DFT results

## Rh(111) on ZnO(10−10)
r2SCAN+rVV10 results
remark: this method failed a lab check: a work of adhesion's change between two substrates
ideal work of separation (W_sep): 1.86 J/m^2
adhesion energy Wad (capped at twice the metal's surface energy): 1.86 J/m^2
wetting angle θ: 108 deg

## Pt(111) grown on ZrIr3(111)
r2SCAN+rVV10 results
separation work: 5.19 J/m^2
shortest nearest-neighbour distance across the interface: 2.72 Å
Φ(film) − Φ(substrate): 1.06 eV

## ZnO2H2(101) grown on ZnO(10-10)
r2SCAN+rVV10 results
separation work: 1.29 J/m^2
shortest nearest-neighbour distance across the interface: 1.62 Å
dipole potential step across the interface: -0.299 eV

## Fm-3m TiC(100) on Pm-3m Ca3PN(110)
r2SCAN+rVV10 results
remark: this method failed a lab check: work of separation
separation work: 0.870 J/m^2

## As(0001) grown on AgI(110)
r2SCAN+rVV10 results
remark: this method failed a lab check: work of separation
separation work: 0.175 J/m^2

## ZnSe(110) grown on Bi2Al4O9(010)
r2SCAN+rVV10 results
separation work: 0.378 J/m^2
shortest nearest-neighbour distance across the interface: 1.99 Å
dipole potential step across the interface: 1.32 eV

## Sb(0001) on TaN-ended Ta2N(11−21)
r2SCAN+rVV10 results
ideal work of separation (W_sep): 1.56 J/m^2
vertical distance across the interface: 2.24 Å

## R-3m GaGeTe(0001) on R-3m Ge4As2Te7(0001)
r2SCAN+rVV10 results
separation work: 0.290 J/m^2
shortest nearest-neighbour distance across the interface: 4.03 Å
dipole potential step across the interface: -0.0470 eV

## P4132 Mo3Al2C(100) on I4/mcm Fe2B(001)
r2SCAN+rVV10 results
separation work: 4.43 J/m^2
shortest nearest-neighbour distance across the interface: 1.57 Å
Φ(film) − Φ(substrate): -1.13 eV

## MgPd(110) grown on SrSiO3(100), fit 3
r2SCAN+rVV10 results
remark: this method failed a lab check: work of separation
separation work: 0.729 J/m^2

## R-3m RbHoSe2(0001) on Fd-3m Ge(110)
r2SCAN+rVV10 results
separation work: 0.330 J/m^2
shortest nearest-neighbour distance across the interface: 3.55 Å
dipole potential step across the interface: -2.94 eV

## P63/m Nb3Te4(10-10) on Fm-3m Al(100), fit 4
r2SCAN+rVV10 results
separation work: 1.29 J/m^2
shortest nearest-neighbour distance across the interface: 2.64 Å
Φ(film) − Φ(substrate): -0.563 eV